Computed values

Task: estimate the transition-state theory on ωB97M-V//r2SCAN+rVV10 result for the reaction O-GaMe2* + H2O → O-GaMe(OH)* + CH4 (co-reactant's ligand exchange; following O-H* + GaMe3 → O-GaMe2* + CH4; the grafted Ga is bonded to one O and one OH of the surface) on SiO2(101) surface (α-cristobalite) bearing 4.9 OH/nm² as single silanols (slab model with a 1.63 nm² lateral cell) (remark: r2SCAN+rVV10 missed its lab check on barriers).
Answer: log10 of the rate constant of crossing the barrier in s⁻¹ (from the adsorbed state, 300 °C) 0.1 and log10 of the rate constant of crossing the barrier in s⁻¹ (from the adsorbed state, 400 °C) 1.8

Task: estimate the transition-state theory on rev-vdW-DF2//r2SCAN+rVV10 result for the reaction Cl* + H* → HCl(g) (recombinative desorption) at neighbouring atoms of two dimers in one row (Si-Cl and Si-H) on otherwise H-covered Si(001)-2×1, with one C atom as the first atom's partner in its dimer (2.36 nm² cell) (remark: r2SCAN+rVV10 missed its lab check on barriers; a state with two lone dangling bonds may have a lower, spin-polarized form; the saddle may be that of another motion).
Answer: log10 of the rate constant of crossing the barrier in s⁻¹ (400 °C) -7.0, log10 of the rate constant of crossing the barrier in s⁻¹ (600 °C) -1.9, log10 of the rate constant of crossing the barrier in s⁻¹ (800 °C) 1.3 and log10 of the rate constant of crossing the barrier in s⁻¹ (1000 °C) 3.4

Q: What does transition-state theory on rev-vdW-DF2//r2SCAN+rVV10 give for the reaction GeH4(g) → GeH3* + H* (dissociative adsorption; GeH3 goes to the Ge atom and H to the Si atom) at the two atoms of one dimer (bare Si and bare Ge) on clean Si(001) 2×1 (slab model with a 2.36 nm² lateral cell) (remark: r2SCAN+rVV10 missed its lab check on barriers)?
A: The log10 of the rate constant of crossing the barrier in s⁻¹ (from the adsorbed state, 800 °C) is 10.4 and the log10 of the rate constant of crossing the barrier in s⁻¹ (from the adsorbed state, 1000 °C) is 10.7.

Task: estimate the transition-state theory on ωB97M-V//r2SCAN+rVV10 result for the reaction H* + H* → H2(g) (recombinative desorption) at two bonded surface atoms (Al-H and N-H) on otherwise bare AlN(10-10) (slab model with a 1.23 nm² lateral cell) (remark: r2SCAN+rVV10 missed its lab check on barriers).
Answer: log10 of the rate constant of crossing the barrier in s⁻¹ (1100 °C) 6.0, log10 of the rate constant of crossing the barrier in s⁻¹ (1350 °C) 7.1 and log10 of the rate constant of crossing the barrier in s⁻¹ (1600 °C) 8.0

Q: What does transition-state theory on ωB97M-V//r2SCAN+rVV10 give for the reaction N-H* + GaEt3 → N-GaEt2* + C2H6 (first ligand exchange) on β-Si3N4(0001) terminated with 6.0 NH2 and 6.0 NH groups per nm² (slab model with a 1.50 nm² lateral cell) (remark: r2SCAN+rVV10 missed its lab check on barriers)?
A: The log10 of the rate constant of crossing the barrier in s⁻¹ (from the adsorbed state, 100 °C) is -7.1, the log10 of the rate constant of crossing the barrier in s⁻¹ (from the adsorbed state, 200 °C) is -2.9, the log10 of the rate constant of crossing the barrier in s⁻¹ (from the adsorbed state, 300 °C) is -0.2 and the log10 of the rate constant of crossing the barrier in s⁻¹ (from the adsorbed state, 400 °C) is 1.7.

Task: estimate the transition-state theory on r2SCAN+rVV10 result for the reaction SiH2Cl2(g) → SiHCl2* + H* (dissociative adsorption; SiHCl2 goes to the Si adatom and H to the Si rest atom) at an adatom and the nearest rest atom (bare Si and bare Si) on clean Si(111)-(2×2) adatom reconstruction (slab model with a 1.54 nm² lateral cell) (remark: this method missed its lab check on barriers).
Answer: log10 of the rate constant of crossing the barrier in s⁻¹ (from the adsorbed state, 800 °C) 9.5 and log10 of the rate constant of crossing the barrier in s⁻¹ (from the adsorbed state, 1000 °C) 9.9

Task: estimate the transition-state theory on r2SCAN+rVV10 result for the etch step *Ga + *OH + HBr(g) → *Ga-Br + H2O(g) (HBr turning OH into H2O) on GaAs(110), with one OH on each top Ga and one H on each top As (1.35 nm² cell) (remark: not checked against measurements; a higher saddle may lie on the way; the saddle covers only a later part of the step; the surface is metastable, as it has a lower form).
Answer: log10 of the rate constant of crossing the barrier in s⁻¹ (from the start of the path, 25 °C) 10.6, log10 of the rate constant of crossing the barrier in s⁻¹ (from the start of the path, 250 °C) 11.3 and log10 of the rate constant of crossing the barrier in s⁻¹ (from the start of the path, 600 °C) 11.6

Task: estimate the transition-state theory on r2SCAN+rVV10 result for the reaction H* + H* → H2(g) (recombinative desorption) at neighbouring atoms of two dimers in one row (Si-H and Si-H) on otherwise bare Si(001)-2×1 with one Ga atom in the nearest like top site that isn't bonded to the site (slab model with a 2.36 nm² lateral cell) (remark: this method missed its lab check on barriers; a bare dimer is flat rather than buckled in some state).
Answer: log10 of the rate constant of crossing the barrier in s⁻¹ (400 °C) -2.3, log10 of the rate constant of crossing the barrier in s⁻¹ (600 °C) 1.5, log10 of the rate constant of crossing the barrier in s⁻¹ (800 °C) 3.9 and log10 of the rate constant of crossing the barrier in s⁻¹ (1000 °C) 5.5